DFT results

1. GaIn$_{2}$P$_{3}$ [P3m1], neutral In on the Ga site (site 2 of 2), 36-atom simulation cell, with respect to the elemental phases: r²SCAN ΔE$_{f}$ 0.07 eV
2. InAl2Sb3 [I-4m2], neutral Al vacancy, 30-atom cell, from the pure elements: GGA-PBEsol ΔE$_{f}$ 2.43 eV
3. PdLi [P-6m2], neutral Pd-site vacancy, Li-rich case, periodic cell with 36 atoms: rSCAN (remark: doubtful: it includes the strain energy of another functional's geometry) ΔE$_{f}$ 0.99 eV
4. Ta$_{2}$O$_{5}$ [Cmmm], neutral O-site vacancy (site 1 of 3), Ta-rich case, periodic cell with 28 atoms: GGA-PBE (remark: doubtful: it includes the strain energy of another functional's geometry) ΔE$_{f}$ 1.76 eV
5. SnGe2Si3N8 [Pm], neutral N vacancy (site 5 of 8), 28-atom cell, from the pure elements: GGA-PBEsol (remark: doubtful) ΔE$_{f}$ 2.75 eV
6. Zn$_{6}$SSe$_{3}$Te$_{2}$ [P3m1], neutral Zn-site vacancy (site 5 of 6), 36-atom simulation cell, with respect to the elemental phases: vdW-DF-cx (remark: doubtful: it includes the strain energy of another functional's geometry) ΔE$_{f}$ 3.12 eV
7. YAuSn [P63mc], neutral Sn vacancy, 36-atom cell, from the pure elements: WC (remark: doubtful: it includes the strain energy of another functional's geometry) ΔE$_{f}$ 3.19 eV
8. CuPt-ordered GaP$_{0.5}$As$_{0.5}$ [R3m], neutral As-site vacancy, 28-atom simulation cell, with respect to the elemental phases: GGA-PBE ΔE$_{f}$ 2.12 eV
9. Mo$_{2}$TiHfSi$_{4}$ [Pm], neutral N interstitial defect, 32-atom simulation cell, with respect to the elemental phases: r²SCAN (remark: doubtful) ΔE$_{f}$ 0.52 eV
10. Hg$_{3}$STe$_{2}$ [P3m1], neutral Te-site vacancy (site 1 of 2), 24-atom simulation cell, with respect to the elemental phases: r²SCAN (remark: doubtful) ΔE$_{f}$ 2.41 eV
11. GaIn$_{5}$N$_{6}$ [P3m1], neutral N-site vacancy (site 6 of 6), 36-atom simulation cell, with respect to the elemental phases: GGA-PBE ΔE$_{f}$ 1.25 eV
12. BP [Imm2], neutral P vacancy, under -1.2% of biaxial strain in the (110) plane, 32-atom cell, P-rich: DFT-LDA (remark: doubtful: it includes the strain energy of another functional's geometry) ΔE$_{f}$ 6.04 eV
13. Al$_{2}$AgTi [P4/mmm], neutral Al-site vacancy, 32-atom simulation cell, with respect to the elemental phases: GGA-PBEsol ΔE$_{f}$ 1.70 eV
14. Ge [P-3m1], neutral H interstitial, under -2% of biaxial strain in the (0001) plane, 36-atom cell, from the pure elements: GGA-PBE (remark: doubtful) ΔE$_{f}$ 1.38 eV
15. ZnCuS$_{2}$ [P3m1], neutral Li interstitial defect, referenced to the elemental phases, 36 atoms per supercell, biaxial ε$_{∥}$ = +2% in (0001): GGA-PBEsol ΔE$_{f}$ -2.15 eV
16. GaBS$_{2}$ [P-6m2], neutral Ga on the B site, 32-atom simulation cell, with respect to the elemental phases: DFT-LDA (remark: doubtful: it includes the strain energy of another functional's geometry) ΔE$_{f}$ -0.58 eV
17. TiZr$_{2}$HfN$_{4}$ [Pmm2], neutral Zr-site vacancy (site 1 of 2), 32-atom simulation cell, with respect to the elemental phases: r²SCAN ΔE$_{f}$ 4.72 eV
18. FeSi2 [P4/mmm], neutral N interstitial, 24-atom cell, from the pure elements: r²SCAN (remark: doubtful: it includes the strain energy of another functional's geometry) ΔE$_{f}$ 1.00 eV
19. tetragonal BaFe2As2 [I4/mmm], neutral Ba vacancy, 25-atom cell, from the pure elements: GGA-PBEsol (remark: doubtful: it includes the strain energy of another functional's geometry) ΔE$_{f}$ 3.04 eV
20. ordered W$_{0.5}$Mo$_{0.5}$O$_{2}$ [P-6m2], neutral Mo on the W site, 24-atom simulation cell, with respect to the elemental phases: optB88-vdW (remark: doubtful: it includes the strain energy of another functional's geometry) ΔE$_{f}$ -0.06 eV
21. WO$_{3}$ [Pm-3m], neutral F interstitial defect, W-rich case, periodic cell with 32 atoms: GGA-PBE ΔE$_{f}$ 1.10 eV
22. GaZnPtBa [R3m], neutral Ga on the Pt site, 32-atom simulation cell, with respect to the elemental phases: r²SCAN (remark: doubtful: it includes the strain energy of another functional's geometry) ΔE$_{f}$ 1.67 eV
23. GeCr$_{2}$SiSe$_{6}$, neutral Ge on the Cr site in a sheet, 30-atom simulation cell, with respect to the elemental phases: GGA-PBE ΔE$_{f}$ 1.02 eV
24. ordered Ga$_{0.5}$Al$_{0.5}$N [P3m1], neutral native Al interstitial, 36-atom simulation cell, with respect to the elemental phases: GGA-PBEsol ΔE$_{f}$ 7.31 eV
25. Se [P3$_{1}$21], neutral Se vacancy, referenced to the elemental phases, 27 atoms per supercell, biaxial ε$_{∥}$ = -1% in (0001): GGA-PBE (remark: doubtful: it includes the strain energy of another functional's geometry) ΔE$_{f}$ 0.90 eV
26. Ta$_{2}$Ba$_{2}$O$_{7}$ [Imma], neutral Cu interstitial defect, 44-atom simulation cell, with respect to the elemental phases: WC (remark: doubtful: it includes the strain energy of another functional's geometry) ΔE$_{f}$ 3.12 eV
27. MoWSeTe$_{3}$ [P3m1], neutral Cu interstitial defect, 24-atom simulation cell, with respect to the elemental phases: PET-OMat-S (machine-learned potential) (remark: doubtful: it includes the strain energy of another functional's geometry) ΔE$_{f}$ 1.55 eV
28. NbS [P-3m1], neutral C interstitial defect, Nb-rich case, periodic cell with 36 atoms: GGA-PBEsol ΔE$_{f}$ 3.14 eV
29. AlGaInN$_{3}$ [P3m1], neutral H interstitial defect, 24-atom simulation cell, with respect to the elemental phases: GGA-PBEsol ΔE$_{f}$ 1.71 eV
30. Si$_{2}$CGe [P3m1], neutral Si on the C site, 36-atom simulation cell, with respect to the elemental phases: PET-OMAD-S (machine-learned potential) ΔE$_{f}$ -0.39 eV
31. ordered W$_{0.5}$Mo$_{0.5}$Al$_{5}$ [P312], neutral Mo on the Al site (site 5 of 5), 36-atom simulation cell, with respect to the elemental phases: GGA-PBE ΔE$_{f}$ 0.95 eV
32. Ag10SbPS8 [Cm], neutral Ag vacancy (site 3 of 6), 40-atom cell, from the pure elements: r²SCAN ΔE$_{f}$ 0.50 eV